[r²SCAN+U+rVV10 fit to orders] FeGeF8 in Pmn2_1, transition: Néel: mean-field Néel temperature T_N from energy mapping = 426 K, Curie-Weiss temperature from energy mapping = -423 K, magnon bandwidth from energy mapping = 55 meV, magnon velocity from energy mapping = 30.6 km s⁻¹
[r²SCAN fit to orders, mean field] FeOF in Pmn21, transition: Néel: mean-field Néel temperature T_N from energy mapping = 1088 K